Simulation summary

- NbW3Co3NiGe4 [#6]: DFT-PBEsol formation energy from the elements -0.2 eV per atom
- Cd5ZnS5Te [P3m1], neutral Cd vacancy (site 5 of 5), 36-atom cell: DFT (LDA) (remark: doubtful) total spin moment per cell 0.000 μ_B
- SrIrZnO5 [#15], neutral strontium-on-zinc antisite defect, supercell of 32 atoms: DFT-HSE06 DOS near E_F (about ±0.4 eV) 0.005 states/eV per atom, total spin moment per cell 12 μ_B, maximum local spin moment 1.337 μ_B
- Sc2Pd [#227], cobalt on the palladium site, substitution level 1/8: DFT-r2SCAN calculated occupied-unoccupied gap 0.000 eV